Calculations on IrZrSi in Pnma, #62 (r2SCAN cell and atomic positions, with c > a > b) with r²SCAN + Boltzmann transport with a constant mean free path (remark: not checked against measurements) yield a transverse orbital magnetoresistance Δρ/ρ (averaged over three axes, with field times mean free path at 100 T nm) of 1.1 %, a transverse orbital magnetoresistance Δρ/ρ (averaged over three axes, with field times mean free path at 1000 T nm) of 34 %, a longitudinal orbital magnetoresistance Δρ/ρ (averaged over three axes, with field times mean free path at 100 T nm) of 0.77 % and a longitudinal orbital magnetoresistance Δρ/ρ (averaged over three axes, with field times mean free path at 1000 T nm) of 18 %.

With LAK + Boltzmann transport with a constant mean free path, we obtain for Mo2Lu2C3 in C2/m, #12 (r2SCAN-relaxed structure, b < c < a) (remark: not checked against measurements) a transverse orbital magnetoresistance Δρ/ρ (averaged over three axes, with field times mean free path at 100 T nm) of 1.9 %, a transverse orbital magnetoresistance Δρ/ρ (averaged over three axes, with field times mean free path at 1000 T nm) of 62 %, a longitudinal orbital magnetoresistance Δρ/ρ (averaged over three axes, with field times mean free path at 100 T nm) of 0.86 % and a longitudinal orbital magnetoresistance Δρ/ρ (averaged over three axes, with field times mean free path at 1000 T nm) of 26 %.

With LAK + Boltzmann transport with a constant mean free path, we obtain for antiperovskite TlY3C (r²SCAN geometry) (remark: not checked against measurements; its Fermi surface is small, so slight doping could change this greatly) a transverse orbital magnetoresistance Δρ/ρ (averaged over three axes, with field times mean free path at 100 T nm) of 7.9 %, a transverse orbital magnetoresistance Δρ/ρ (averaged over three axes, with field times mean free path at 1000 T nm) of 250 %, a longitudinal orbital magnetoresistance Δρ/ρ (averaged over three axes, with field times mean free path at 100 T nm) of 1.8 % and a longitudinal orbital magnetoresistance Δρ/ρ (averaged over three axes, with field times mean free path at 1000 T nm) of 14 %.

With r²SCAN + Boltzmann transport with a constant mean free path, we obtain for Cu6Sr2P5 in I4/mmm, #139 (r²SCAN geometry) (remark: not checked against measurements) a transverse orbital magnetoresistance Δρ/ρ (averaged over three axes, with field times mean free path at 100 T nm) of 4.0 %, a transverse orbital magnetoresistance Δρ/ρ (averaged over three axes, with field times mean free path at 1000 T nm) of 87 %, a longitudinal orbital magnetoresistance Δρ/ρ (averaged over three axes, with field times mean free path at 100 T nm) of 0.93 % and a longitudinal orbital magnetoresistance Δρ/ρ (averaged over three axes, with field times mean free path at 1000 T nm) of 14 %.

With LAK + Boltzmann transport with a constant mean free path, we obtain for RhNbP in Pnma, #62 (r2SCAN cell and atomic positions, with c > a > b) (remark: not checked against measurements) a transverse orbital magnetoresistance Δρ/ρ (averaged over three axes, with field times mean free path at 100 T nm) of 2.1 %, a transverse orbital magnetoresistance Δρ/ρ (averaged over three axes, with field times mean free path at 1000 T nm) of 55 %, a longitudinal orbital magnetoresistance Δρ/ρ (averaged over three axes, with field times mean free path at 100 T nm) of 1.6 % and a longitudinal orbital magnetoresistance Δρ/ρ (averaged over three axes, with field times mean free path at 1000 T nm) of 33 %.

With r²SCAN + Boltzmann transport with a constant mean free path, we obtain for GaK in Pnma, #62 (r2SCAN-relaxed structure, b < c < a) (remark: not checked against measurements) a transverse orbital magnetoresistance Δρ/ρ (averaged over three axes, with field times mean free path at 100 T nm) of 7.4 %, a transverse orbital magnetoresistance Δρ/ρ (averaged over three axes, with field times mean free path at 1000 T nm) of 110 %, a longitudinal orbital magnetoresistance Δρ/ρ (averaged over three axes, with field times mean free path at 100 T nm) of 4.1 % and a longitudinal orbital magnetoresistance Δρ/ρ (averaged over three axes, with field times mean free path at 1000 T nm) of 40 %.

With HSE06 + Boltzmann transport with a constant mean free path, we obtain for Ru7Lu4Ge6 in Im-3m, #229 (r²SCAN geometry) (remark: not checked against measurements) a transverse orbital magnetoresistance Δρ/ρ (averaged over three axes, with field times mean free path at 100 T nm) of 3.6 %, a transverse orbital magnetoresistance Δρ/ρ (averaged over three axes, with field times mean free path at 1000 T nm) of 78 %, a longitudinal orbital magnetoresistance Δρ/ρ (averaged over three axes, with field times mean free path at 100 T nm) of 1.6 % and a longitudinal orbital magnetoresistance Δρ/ρ (averaged over three axes, with field times mean free path at 1000 T nm) of 16 %.

Calculations on Sn2Zn2Ba in P4/nmm, #129 (r²SCAN geometry) with HSE06 + Boltzmann transport with a constant mean free path (remark: not checked against measurements) yield a transverse orbital magnetoresistance Δρ/ρ (averaged over three axes, with field times mean free path at 100 T nm) of 4.7 %, a transverse orbital magnetoresistance Δρ/ρ (averaged over three axes, with field times mean free path at 1000 T nm) of 110 %, a longitudinal orbital magnetoresistance Δρ/ρ (averaged over three axes, with field times mean free path at 100 T nm) of 2.4 % and a longitudinal orbital magnetoresistance Δρ/ρ (averaged over three axes, with field times mean free path at 1000 T nm) of 20 %.

Calculations on NbIrSi in Pnma (r2SCAN structure, axes b < a < c) with HSE06 + Boltzmann transport with a constant mean free path (remark: not checked against measurements) yield a transverse orbital magnetoresistance Δρ/ρ (averaged over three axes, with field times mean free path at 100 T nm) of 2.0 %, a transverse orbital magnetoresistance Δρ/ρ (averaged over three axes, with field times mean free path at 1000 T nm) of 77 %, a longitudinal orbital magnetoresistance Δρ/ρ (averaged over three axes, with field times mean free path at 100 T nm) of 0.96 % and a longitudinal orbital magnetoresistance Δρ/ρ (averaged over three axes, with field times mean free path at 1000 T nm) of 22 %.

Calculations on RuLuB2 in Pnma, #62 (r2SCAN cell and atomic positions, with c > a > b) with r²SCAN + Boltzmann transport with a constant mean free path (remark: not checked against measurements) yield a transverse orbital magnetoresistance Δρ/ρ (averaged over three axes, with field times mean free path at 100 T nm) of 2.5 %, a transverse orbital magnetoresistance Δρ/ρ (averaged over three axes, with field times mean free path at 1000 T nm) of 64 %, a longitudinal orbital magnetoresistance Δρ/ρ (averaged over three axes, with field times mean free path at 100 T nm) of 1.3 % and a longitudinal orbital magnetoresistance Δρ/ρ (averaged over three axes, with field times mean free path at 1000 T nm) of 20 %.

Calculations on Mo6AgSe8 Chevrel phase (r²SCAN geometry) with r²SCAN with spin–orbit coupling + Boltzmann transport with a constant mean free path (remark: not checked against measurements) yield a transverse orbital magnetoresistance Δρ/ρ (averaged over three axes, with field times mean free path at 100 T nm) of 1.3 %, a transverse orbital magnetoresistance Δρ/ρ (averaged over three axes, with field times mean free path at 1000 T nm) of 47 %, a longitudinal orbital magnetoresistance Δρ/ρ (averaged over three axes, with field times mean free path at 100 T nm) of 0.81 % and a longitudinal orbital magnetoresistance Δρ/ρ (averaged over three axes, with field times mean free path at 1000 T nm) of 23 %.

Calculations on Ni9LaSi2 in I41/amd, #141 (r²SCAN geometry) with LAK + Boltzmann transport with a constant mean free path (remark: not checked against measurements) yield a transverse orbital magnetoresistance Δρ/ρ (averaged over three axes, with field times mean free path at 100 T nm) of 3.2 %, a transverse orbital magnetoresistance Δρ/ρ (averaged over three axes, with field times mean free path at 1000 T nm) of 64 %, a longitudinal orbital magnetoresistance Δρ/ρ (averaged over three axes, with field times mean free path at 100 T nm) of 1.2 % and a longitudinal orbital magnetoresistance Δρ/ρ (averaged over three axes, with field times mean free path at 1000 T nm) of 17 %.